First-principles data

Σ3 (55-1)/(117)[1-10] asymmetric tilt grain boundary in fluorite CoSi2 | PBEsol + Landauer transport (remark: the same calculation in r2SCAN missed its lab check on pure metals' clean boundaries; may depend on the cell's size) | specific resistance: 1.64 fΩ m² | average electron reflection coefficient, incident from the (55-1) grain: 57.0 % | average electron reflection coefficient, incident from the (117) grain: 56.7 % | areal Landauer conductance: 0.3478 ×10¹⁵ S/m²
F-decorated interface (8 F/nm²) between two Si-terminated fluorite NiSi2(111) crystals, layers from bottom to top, close-packed rows in parallel, the two leads related by a twin | LAK + Landauer transport (remark: the same calculation in r2SCAN missed its lab check on sharp joins of pure metals; an idealized interface; a lower structure may exist) | specific resistance: 14.2 fΩ m² | mean reflection coefficient for electrons: 88.7 % | areal Landauer conductance: 0.06257 ×10¹⁵ S/m²
CSL Σ=3 asymmetric tilt boundary in fcc Rh, with (441) of one grain facing (225) of the other and a common [1-10] tilt axis | LAK + Landauer transport (remark: the same calculation in r2SCAN missed its lab check) | specific resistance: 0.199 fΩ m² | average electron reflection coefficient, incident from the (441) grain: 31.3 % | average electron reflection coefficient, incident from the (225) grain: 32.4 % | areal Landauer conductance: 1.596 ×10¹⁵ S/m²
Σ55 (756)[11-2] symmetric tilt grain boundary in bcc Nb | PBEsol + Landauer transport (remark: the same calculation in r2SCAN missed its lab check) | specific resistance: 0.484 fΩ m² | mean reflection coefficient for electrons: 47.8 % | areal Landauer conductance: 0.9880 ×10¹⁵ S/m²
Σ31 (7-32)[11-2] symmetric tilt grain boundary in fcc Cu | PBEsol + Landauer transport (remark: the same calculation in r2SCAN missed its lab check; a lower structure may exist) | specific resistance: 0.0933 fΩ m² | mean reflection coefficient for electrons: 9.62 % | areal Landauer conductance: 1.031 ×10¹⁵ S/m²
hcp Hf (11-27)[1-100] symmetric tilt boundary | PBEsol + Landauer transport (remark: the same calculation in r2SCAN missed its lab check; may depend on the cell's size) | specific resistance: 2.14 fΩ m² | mean reflection coefficient for electrons: 56.0 % | areal Landauer conductance: 0.2618 ×10¹⁵ S/m²
Σ3 (110)/(114)[1-10] asymmetric tilt grain boundary in rock-salt TiN | PBEsol + Landauer transport (remark: the same calculation in r2SCAN missed its lab check on pure metals' clean boundaries) | specific resistance: 1.41 fΩ m² | average electron reflection coefficient, incident from the (110) grain: 64.2 % | average electron reflection coefficient, incident from the (114) grain: 62.4 % | areal Landauer conductance: 0.4495 ×10¹⁵ S/m²
fcc rhodium(111) / fcc iridium(111), stack given from the bottom up, maximum strain 0.6%, parallel close-packed rows | LAK + Landauer transport (remark: the same calculation in r2SCAN missed its lab check; an idealized interface) | specific resistance: 0.0795 fΩ m² | R̄ (incident from bottom Rh): 21.2 % | mean electron reflection probability for incidence from the upper Ir: 6.49 % | areal Landauer conductance: 1.743 ×10¹⁵ S/m²
bcc W/C40 NbSi2 interface with W(110) ∥ NbSi2(0001) as the contact planes, stack order bottom → top, 11:4 coincidence-lattice match, strained by at most 2.1%, twist angle 11° between consecutive crystals' close-packed rows | PBEsol with spin–orbit coupling + Landauer transport (remark: the same calculation in r2SCAN missed its lab check on sharp joins of pure metals; an idealized interface) | specific resistance: 2.88 fΩ m² | R̄ (incident from bottom W): 72.7 % | mean reflection probability, electrons incident from upper NbSi2: 43.7 % | areal Landauer conductance: 0.2024 ×10¹⁵ S/m²
the fcc Cu(111) / 2 atomic planes of rock-salt TiN(001) / fcc Cu(111) junction, listed from the bottom up, matched at 5:3:5 surface cells, strained by up to 2.3%, each crystal's close-packed rows turned from the last one's by 14° then 14°, the two leads aligned | r2SCAN + Landauer transport (remark: this method missed its lab check on sharp joins of pure metals; an idealized interface) | specific resistance: 1.26 fΩ m² | mean reflection coefficient for electrons: 58.4 % | areal Landauer conductance: 0.4651 ×10¹⁵ S/m²
Σ49 (9-14)[11-2] symmetric tilt grain boundary in bcc Mo | LAK + Landauer transport (remark: the same calculation in r2SCAN missed its lab check) | specific resistance: 0.901 fΩ m² | mean reflection coefficient for electrons: 51.4 % | areal Landauer conductance: 0.5705 ×10¹⁵ S/m²
Σ51 (117)[1-10] symmetric tilt grain boundary in CsCl-type IrAl | r2SCAN + Landauer transport (remark: this method missed its lab check on pure metals' clean boundaries; may not be converged) | specific resistance: 5.48 fΩ m² | mean reflection coefficient for electrons: 63.6 % | areal Landauer conductance: 0.1162 ×10¹⁵ S/m²
MnP-type NiSi(010) / about 5 Å of melt-quenched TiN / MnP-type NiSi(010) junction, 3-sample average of small cells, stacking order bottom to top, parallel close-packed rows | r2SCAN + Landauer transport (remark: this method missed its lab check on sharp joins of pure metals; a learned potential made the glass; the film has reacted with the leads) | specific resistance: 4.39 fΩ m²
bcc Mo(001) / Al-terminated θ-CuAl2(001) junction, stack order bottom → top, 4:1 coincidence-lattice match, strained by at most 2.5%, twist angle 45° between consecutive crystals' close-packed rows | LAK + Landauer transport (remark: the same calculation in r2SCAN missed its lab check on sharp joins of pure metals; an idealized interface) | specific resistance: 4.81 fΩ m² | R̄ (incident from bottom Mo): 86.0 % | mean reflection probability, electrons incident from upper CuAl2: 83.2 % | areal Landauer conductance: 0.1757 ×10¹⁵ S/m²
the Σ79 (11 1 6)[11-2] symmetric tilt grain boundary in bcc W | PBEsol with spin–orbit coupling + Landauer transport (remark: the same calculation in r2SCAN missed its lab check) | specific resistance: 1.46 fΩ m² | mean reflection coefficient for electrons: 53.5 % | areal Landauer conductance: 0.3663 ×10¹⁵ S/m²
the C11b MoSi2(110) / 7.1 N atoms per nm² / C11b MoSi2(110) junction, listed from the bottom up, close-packed rows parallel | LAK + Landauer transport (remark: the same calculation in r2SCAN missed its lab check on sharp joins of pure metals; an idealized interface; sensitive to the cell, as the crystal has few channels) | specific resistance: 20.0 fΩ m² | mean reflection coefficient for electrons: 67.5 % | areal Landauer conductance: 0.03381 ×10¹⁵ S/m²
Σ43 (335)[1-10] symmetric tilt grain boundary in CsCl-type RuAl | LAK + Landauer transport (remark: the same calculation in r2SCAN missed its lab check on pure metals' clean boundaries) | specific resistance: 0.858 fΩ m² | mean reflection coefficient for electrons: 54.2 % | areal Landauer conductance: 0.6315 ×10¹⁵ S/m²
Ir/Ir via interface, fcc (111) on both sides, with 3.5 Cl atoms/nm² at the interface, layers from bottom to top, close-packed rows in parallel, the two leads related by a twin | LAK + Landauer transport (remark: the same calculation in r2SCAN missed its lab check on sharp joins of pure metals; an idealized interface) | specific resistance: 0.644 fΩ m² | mean reflection coefficient for electrons: 54.5 % | areal Landauer conductance: 0.8466 ×10¹⁵ S/m²
the C11b WSi2(110) / 7.1 O atoms per nm² / C11b WSi2(110) junction, listed from the bottom up, close-packed rows parallel | PBEsol + Landauer transport (remark: the same calculation in r2SCAN missed its lab check on sharp joins of pure metals; an idealized interface; sensitive to the cell, as the crystal has few channels; a lower structure may exist) | specific resistance: 11.5 fΩ m² | mean reflection coefficient for electrons: 61.2 % | areal Landauer conductance: 0.05334 ×10¹⁵ S/m²
Σ33 (225)[1-10] symmetric tilt grain boundary in CsCl-type NiAl | LAK + Landauer transport (remark: the same calculation in r2SCAN missed its lab check on pure metals' clean boundaries; a lower structure may exist; may depend on the cell's size) | specific resistance: 0.498 fΩ m² | mean reflection coefficient for electrons: 33.9 % | areal Landauer conductance: 0.6799 ×10¹⁵ S/m²
Σ75 (3 -4 0)/(2 -11 10) asymmetric GB (52.2°) of CsCl-type RhAl with Rh occupying Al sites, areal antisite concentration of 1.5 nm⁻², lowest-energy geometry obtained | PBEsol + Landauer transport (remark: the same calculation in r2SCAN missed its lab check on pure metals' clean boundaries) | specific resistance: 4.35 fΩ m² | average electron reflection coefficient, incident from the (3 -4 0) grain: 65.2 % | average electron reflection coefficient, incident from the (2 -11 10) grain: 65.0 % | areal Landauer conductance: 0.1494 ×10¹⁵ S/m²
(21-31) boundary between twin-related grains of close-packed hexagonal Re | LAK + Landauer transport (remark: the same calculation in r2SCAN missed its lab check) | specific resistance: 1.77 fΩ m² | mean reflection coefficient for electrons: 64.9 % | areal Landauer conductance: 0.3666 ×10¹⁵ S/m²
hcp Os (11-23)[1-100] symmetric tilt boundary | LAK + Landauer transport (remark: the same calculation in r2SCAN missed its lab check) | specific resistance: 0.804 fΩ m² | mean reflection coefficient for electrons: 53.0 % | areal Landauer conductance: 0.6597 ×10¹⁵ S/m²
D023 Al3Zr(114) / 4 atomic planes of hcp Ru(0001) / D023 Al3Zr(114) junction, bottom → top, 2:18:2 in-plane cells, strain ε_max = 3%, 0° between close-packed rows, aligned leads | LAK + Landauer transport (remark: the same calculation in r2SCAN missed its lab check on sharp joins of pure metals; an idealized interface; a lower structure may exist) | specific resistance: 3.10 fΩ m² | mean reflection coefficient for electrons: 55.0 % | areal Landauer conductance: 0.1776 ×10¹⁵ S/m²